Within transition-state theory on optB88-vdW//r²SCAN+rVV10 (no better than guessing on published processes), the initial uptake of tetraisopropoxohafnium with no inhibitor on wurtzite CoO(0001) with 5.7 bridging OH per nm² (a model of cobalt's native oxide) versus amorphous SiO2 with 4.1 OH per nm² (precursor at 10 Pa) (remark: r2SCAN+rVV10 missed its lab check on sticking probabilities; first steps on ideal surfaces, not a film's selectivity; one patch of a glass that a learned potential made; the slab has a lower form; this approach missed its lab check on selectivity; this method nearly closes the oxide's gap; uptake on oxidised Co may be too high) is found to have a log₁₀(r(oxidised Co)/r(SiO$_{2}$)), T = 150 °C of 0.0, a log₁₀(r(oxidised Co)/r(SiO$_{2}$)), T = 250 °C of 0.0 and a log₁₀(r(oxidised Co)/r(SiO$_{2}$)), T = 350 °C of 0.0.